{"compound": "Pd(acac)2 adsorbed on α-cristobalite SiO2(101) with 4.9 single silanols per nm²", "system": "coverage 0.61 per nm², intact", "method": "rev-vdW-DF2//r2SCAN+rVV10", "remark": "the same calculation in r2SCAN+rVV10 missed its lab check", "E_slab+ads − E_slab − E_ads,free [eV]": -1.37}
{"compound": "P42/nmc tetragonal HfO2, La on 6.25% of cation sites, compensating O vacancies on 1.56% of O sites", "system": "clamped to the polar phase's (111) plane at +1% biaxial strain, in its own lowest orientation, one quasi-random Hf30La2O63 cell", "method": "r2SCAN", "remark": "not checked against measurements; the tetragonal cell is distorted, and is tetragonal only on average", "theoretical VBM–CBM gap (counting any defect levels) [eV]": 4.81}
{"compound": "dissociative electron attachment to gas-phase BH(OH)2 yielding H⁻ and B(OH)2", "method": "r2SCAN-D4//ωB97X-D3(BJ)", "remark": "not checked against measurements", "thermodynamic energy threshold E_thr at 0 K [eV]": 3.61}
{"compound": "wurtzite AlN doped with 8.33% Sc on the cation sites", "system": "(0001) film at -1% biaxial strain, one quasi-random Al44Sc4N48 cell, uniform polarization reversal through the layered hexagonal structure", "method": "r2SCAN+rVV10", "half the switched polarization along c [μC/cm²]": 134.5, "mean anion–cation relative displacement [angstrom]": 1.196, "path-averaged effective charge of an anion [e]": -2.95}
{"compound": "Ir5Sn7", "space_group": "I4mm", "system": "r2SCAN structure", "method": "PBEsol", "specific Sharvin conductance, (001) plane [×10¹⁵ S/m²]": 0.255, "specific Sharvin conductance, (100) plane [×10¹⁵ S/m²]": 0.284, "specific Sharvin conductance, (110) plane [×10¹⁵ S/m²]": 0.292, "specific Sharvin conductance, (101) plane [×10¹⁵ S/m²]": 0.277, "specific Sharvin conductance, (111) plane [×10¹⁵ S/m²]": 0.284}
{"compound": "low-density a-InGaZnO4 (ρ = 4.75 g/cm³)", "system": "Zn atom (bonded to 4 O at 1.90 to 2.02 Å), defect-free, quenched sample 2", "method": "r2SCAN with semicore states", "remark": "such values missed their lab check; a learned potential made the glass", "⁶⁷Zn NMR quadrupolar coupling parameter C_Q [MHz]": 23.1}
{"compound": "t-zirconium dioxide", "system": "substitutional molybdenum on the zirconium site (Mo_{Zr})", "method": "DD-RSH-CAM", "zero-phonon line for electron capture in charge state +2 [eV]": 3.47, "lattice reorganization energy λ (e⁻ capture, initial q = +2) [eV]": 1.09, "avg. phonon energy (e⁻ capture at q = +2) [meV]": 89, "lower bound on the electron–phonon coupling strength (Huang–Rhys S) for electron capture at defect charge +2": 12.3, "classical nonradiative multiphonon (NMP) barrier for electron capture in charge state +2 [eV]": 1.28, "luminescence band maximum for radiative capture of an electron by the defect with charge +2 [eV]": 2.37}
{"compound": "rs-MgO", "system": "stress-free, space group Fm-3m, pseudocubic axes a ≤ b ≤ c", "method": "LDA", "remark": "the same calculation in PBEsol on the r2SCAN+rVV10 structure missed its lab check", "high-frequency dielectric constant along a": 3.11, "b-axis optical permittivity": 3.11, "ε_∞ along c": 3.11}
{"compound": "gas-phase conversion of TaF5 to Ta(SiH3)F4 via silylation by SiH4 with release of HF", "method": "ωB97X-D3(BJ)", "entropy of activation at 298 K and 1 bar (singlet pathway, from separated reactants) [J/(mol K)]": -127.7, "ΔZPVE from the separated reactants to the singlet TS [kJ mol⁻¹]": 4.4}
{"compound": "NH2/NH-terminated β-Si3N4(0001) with 6.0 NH2 nm⁻² and 6.0 NH nm⁻²", "system": "C atom (in C4H10Ga; bonded to 2 H, C and Ga; one of 2 alike) of the adsorbed product of the step N-H* + GaEt3 → N-GaEt2* + C2H6, coverage 0.67 per nm²", "method": "PBEsol ΔSCF on r2SCAN+rVV10 geometries", "remark": "not checked against measurements; the product may have lower forms", "core-level C 1s binding-energy shift (relative to C bonded to 2 H, C and Ga in gaseous GaEt3) [eV]": -2.23}
{"compound": "single gas-phase pair of neutral V and Zr atoms", "system": "lowest electronic state found", "method": "scalar-relativistic r2SCAN", "HOMO level at 2 Å separation [eV]": -3.52}
{"compound": "hafnium", "space_group": "P6_3/mmc, hexagonal", "system": "I3 stacking fault, also called T2, on the (0001) plane", "method": "r2SCAN", "remark": "rough", "normal displacement across the fault (positive for expansion) [angstrom]": 0.11}